DFT results

3C-SiC, Pt-on-Si substitution (Pt_Si), 3C polytype, charge -1, spin 3/2, about Td symmetry, nucleus: Si with 4 C at 1.87 to 1.89 Å, 6.17 Å from the atom with the most spin, mean of 12 alike by PBEsol on HSE06 geometries → spin-up minus spin-down electron count in the atom's Voronoi cell 0.007 electrons
Ir(111), with a quarter layer of O in fcc hollows (2×2), band of the bend of CH bonded to two C and Ru (mixed with the C-C stretch of CH bonded to two C and Ru; the 4th highest in wavenumber of 6 such; 6 modes per cell) at the reacting site after the step Ru(EtCp)2 → C14H17Ru* + H* (Ru(EtCp)2 dissociates at a C-H bond of an ethyl's CH3), 1.0 nm² cell by PBEsol (remark: not checked against measurements; the product may have lower forms) → IR intensity per cell from the dynamic dipole normal to the surface 2.6 km/mol
ZrSiO₄ (I4₁/amd), H hopping between interstitial positions, path: the lowest for long-range travel, charge -1 by HSE06 (remark: not checked against measurements) → migration energy 0.39 eV, activation volume for migration (positive when the barrier increases with pressure) -0.6 Å^3, biaxial strain sensitivity of the activation energy for migration, (001) plane, tension positive -12 meV/%, strain coefficient of the migration energy under uniaxial tension along [100] -6 meV/%
amorphous In-Ga-Zn oxide (In:Ga:Zn = 1:2:1), In atom (bonded to 6 O; 3.55 Å from the defect) at an O vacancy with one H 3.9 Å away (charge -1; as H on metal; the missing O was bonded to 1 In and 2 Ga; the metals nearest to the vacant site are In at 1.4 Å, Ga at 1.7 Å, Zn at 2.2 Å, Ga at 2.8 Å and Zn at 3.6 Å) by r2SCAN (remark: not checked against measurements; a learned potential made the glass; metals trap two of the electrons, and in HSE06 such forms are almost never as stable as charge +1; without the cell's charged background, about 0.2 eV higher per unit of positive charge; with the core hole its sign may differ) → initial-state contribution to the In 1s binding energy shift from the average over In atoms in the defect-free film -0.43 eV, In 1s BE shift (initial state only, same atom, defective minus pristine) 0.05 eV
[Fe(C₃H₄N₂)(H₂O)₅]²⁺(aq) + C₃H₄N₂(aq) ⇌ [Fe(C₃H₄N₂)₂(H₂O)₄]²⁺(aq) + H₂O, ligand, in any protonation state: pyrazole by PBE0-D3(BJ)/SMD//B3LYP-D4 with no outer waters (remark: the same calculation in ωB97M-V/SMD missed its lab check; the method's mean absolute error on like measurements is 10.0 log units) → log10 of the association constant at 25 °C 0.2
hydroxylated monoclinic HfO2(-111), with 2.3 terminal OH and 2.3 bridging OH per nm², C atom (in C2CoNO3; bonded to O and Co; one of 2 alike) of the adsorbed product of the step Co(CO)3(NO) → Co(CO)2(NO)* + CO, coverage 0.76 per nm² by r²SCAN ΔSCF on r²SCAN+rVV10 geometries (remark: not checked against measurements; the product may have lower forms; less sure, as electrons probably drifted into a level that the hole pulls down) → ΔBE(C 1s) vs. C bonded to O and Co in Co(CO)₃(NO)(g) -1.83 eV, final-state contribution to the C 1s core-level shift vs. gas-phase Co(CO)₃(NO) C bonded to O and Co -1.27 eV
InP, W-on-In substitution (W_In), in its lowest form at each charge by HSE06 (remark: a doubtful electronic state) → change in defect formation energy at -1.5% volumetric strain under hydrostatic deformation, charge state 0 -65 meV, change in defect formation energy at +1.5% volumetric strain under hydrostatic deformation, charge state 0 64 meV, E_form(ε_biax = -2%) − E_form(ε_biax = 0), (001) plane, q = 0 -102 meV, E_form(ε_biax = +2%) − E_form(ε_biax = 0), (001) plane, q = 0 63 meV, strain-induced shift in formation energy for charge state q = 0, uniaxial stress along [110], ε = -1% -25 meV, strain-induced shift in formation energy for charge state q = 0, uniaxial stress along [110], ε = +1% 23 meV
alpha-Al₂O₃ (R3̄c), Pd-on-Al substitution (Pd_Al), charge -2, spin 1/2, about C1 symmetry by DD-PBE0 on HSE06 geometries → N↑ − N↓ summed over all Al atoms 0.00 electrons, N↑ − N↓ summed over all O atoms 0.19 electrons, N↑ − N↓ summed over all Pd atoms 0.81 electrons
Si₀.₅Ge₀.₅(100)-2×1 with one H saturating the dangling bond of each dimer atom, etch step (*Ge)(*Si)GeF2 + HF(g) → (*Si)GeF3 + *GeH (HF breaking the Ge-Ge back bond; once the site has reacted with 1 HF), at the Ge that starts bonded to F at 1.75, F at 1.77, Si at 2.39 and Ge at 2.43 Å, whose 2.43 Å bond breaks, 1.22 nm² cell by r²SCAN+rVV10 (remark: its k-points omit Γ, so the gap may be too wide; one random arrangement of the alloy) → energy of the highest occupied state of the initial slab, referenced to vacuum -5.43 eV, position of the slab's lowest empty level prior to reaction, with the vacuum level set to zero -3.69 eV
vitreous Nb₂O₅, reaction Nb-O + HF → Nb-F + H-O of one molecule with one Nb-O bond, at one 1.83 Å bond picked as typical, with the attacked Nb bonded to 5 O, and the leaving O to 2 Nb at an angle of 136° to the bond by r²SCAN on r²SCAN+rVV10 geometries (remark: barely checked against measurements; a learned potential made the glass; other bonds change too; probably about 0.2 eV too low, to judge by coupled cluster on molecules; the search is unsure in glasses with a metal; the attacked bond doesn't fully break; a higher saddle may lie on the way) → transition state energy ETS (referenced to the free gas and pristine glass) 0.54 eV, energy barrier relative to the most stable pre-reaction complex at the bond 0.96 eV
Ga₂SeTe₂ monolayer, α-In₂Se₃ structure, selenium-gallium-tellurium-gallium-tellurium from the bottom, relaxed from a polar start, fourfold metal below and sixfold above by LDA (remark: not checked against measurements; rough, as the gap is nearly or fully closed; another form is lower than the polar one; a negative gap means that bands overlap) → calculated band gap -0.24 eV
amorphous oxide of In and Zn in the atomic ratio 1:2, Zn atom (bonded to 4 O at 1.92 to 2.06 Å), defect-free, quenched sample 5 by r²SCAN with semicore states (remark: such values missed their lab check; a learned potential made the glass) → ⁶⁷Zn quadrupolar coupling constant C_Q 22.7 MHz